DFT results

COOH* → CO* + OH* on Si-terminated C54-TiSi2(111) was studied in optB88-vdW//rev-vdW-DF2 (remark: not checked against measurements), where its reaction energy (each species adsorbed separately) equals -1.17 eV.
an isolated slab with 6 metal-atom layers built from bulk ferroelectric Pca21 Hf0.5Zr0.5O2 in the (001) orientation (polar axis c, Hf and Zr in alternate planes, with 2 × (OH⁻ added on the positive face and H⁺ added on the negative face) per 26 Å² cell, faces named by its polarization as cut) was studied in one-shot HSE06 on r2SCAN+rVV10 orbitals and geometries (remark: not checked against measurements; the film left that phase as it relaxed, and what it became depends on the search; rough, as the bare film leaves this phase), where its energy change from the bare film (per pair of charges put on the faces, taking up H2O, negative if favorable) equals -1.986 eV.